{"compound": "CrTiHf2N4", "space_group": "P2/m", "system": "-1.5% biaxial strain in the (100) plane", "method": "GGA-PBE", "N(E) within ~0.2 eV of EF [states/eV per atom]": 0.415, "spin polarization near EF [%]": -14.37, "highest spin magnetic moment among all atomic sites [Bohr magnetons]": 1.553, "strain-induced change in total energy [meV atom⁻¹]": 7.449, "average in-plane normal stress (+ tensile, − compressive) [GPa]": -7.466}
{"compound": "molybdenum(IV) oxide", "space_group": "I41/amd", "method": "rev-vdW-DF2", "N(E) within ~0.2 eV of EF [states/eV per atom]": 0.553, "spin polarization near EF [%]": 63.38, "highest spin magnetic moment among all atomic sites [Bohr magnetons]": 1.621, "relative total energy (Fd-3m phase taken as zero) [meV atom⁻¹]": -71.49}
{"compound": "FeMnW2", "space_group": "P4/mmm", "method": "LAK", "N(E) within ~0.2 eV of EF [states/eV per atom]": 0.597, "spin polarization near EF [%]": 52.66, "highest spin magnetic moment among all atomic sites [Bohr magnetons]": 2.748}
{"compound": "Ni3Mo", "space_group": "Pmmn", "method": "DFT-LDA", "N(E) within ~0.2 eV of EF [states/eV per atom]": 0.778}
{"compound": "GaNi3N", "space_group": "Pm-3m", "system": "on the lattice of Mn3GaN", "method": "GGA-PBEsol", "N(E) within ~0.2 eV of EF [states/eV per atom]": 0.378, "highest spin magnetic moment among all atomic sites [Bohr magnetons]": 0.000}
{"compound": "Fe2Mn2N", "space_group": "Cmmm", "method": "GGA-PBEsol", "N(E) within ~0.2 eV of EF [states/eV per atom]": 1.175, "spin polarization near EF [%]": 1.36, "highest spin magnetic moment among all atomic sites [Bohr magnetons]": 1.839}
{"compound": "tetragonal BaFe2As2", "space_group": "I4/mmm", "method": "GGA-PBEsol", "remark": "doubtful", "N(E) within ~0.2 eV of EF [states/eV per atom]": 0.651}
{"compound": "copper", "space_group": "Fm-3m", "method": "SCAN", "N(E) within ~0.2 eV of EF [states/eV per atom]": 0.283, "average electron speed at the Fermi level [10⁵ m/s]": 11.46}
{"compound": "Heusler MnCo2Si", "method": "DFT-LDA", "N(E) within ~0.2 eV of EF [states/eV per atom]": 0.365, "average electron speed at the Fermi level [10⁵ m/s]": 4.391, "spin polarization near EF [%]": 59.59, "Hill shear modulus [GPa]": 121.5, "isotropic Young's modulus in the Voigt–Reuss–Hill (VRH) scheme [GPa]": 315.9, "elastic stiffness constant C11 [GPa]": 367.2}
{"compound": "NiMnAs", "space_group": "P-62m", "system": "at 6 GPa", "method": "GGA-PBEsol", "N(E) within ~0.2 eV of EF [states/eV per atom]": 0.752, "spin polarization near EF [%]": -50.44, "highest spin magnetic moment among all atomic sites [Bohr magnetons]": 2.504}
{"compound": "IrPdNi2Si4", "space_group": "Pm", "method": "BLYP", "N(E) within ~0.2 eV of EF [states/eV per atom]": 0.273}
{"compound": "AlGa2NAs2", "space_group": "P3m1", "system": "-1.5% biaxial strain in the (0001) plane", "method": "GGA-PBEsol", "N(E) within ~0.2 eV of EF [states/eV per atom]": 0.106}
{"compound": "TaZrS2Te2", "system": "2D sheet", "method": "GGA-PBE", "N(E) within ~0.2 eV of EF [states/eV per atom]": 0.566}
{"compound": "NbZrN2", "space_group": "P4/mmm", "system": "-1.5% biaxial strain in the (001) plane", "method": "r²SCAN", "N(E) within ~0.2 eV of EF [states/eV per atom]": 0.395, "average electron speed at the Fermi level [10⁵ m/s]": 9.127}
{"compound": "PtFe2", "space_group": "R32", "method": "WC", "N(E) within ~0.2 eV of EF [states/eV per atom]": 1.057, "spin polarization near EF [%]": -51.49, "highest spin magnetic moment among all atomic sites [Bohr magnetons]": 2.736}
{"compound": "PtBi2", "space_group": "P31m", "system": "-1% biaxial strain in the (0001) plane", "method": "r²SCAN", "N(E) within ~0.2 eV of EF [states/eV per atom]": 0.354}